HSE06 predicts that ReSiO4 (I41md) has a computed band gap of 1.76 eV.
HSE06 gives HfO6SiSr2 (Fm-3m) a computed band gap of 5.99 eV.
PBE gives Heusler Co2SnZr a computed band gap of 0.00 eV.
PBE predicts that In2MoO4 (C2/c) has a computed band gap of 1.78 eV.